We ran r2SCAN on Be5O2N2 (space group P6_3/mmc, hexagonal) and found that its heat of formation is -1.95 eV/atom. When AlIr5V6O24 (space group Imm2, orthorhombic) is calculated with HSE06, the heat of formation is -1.84 eV/atom.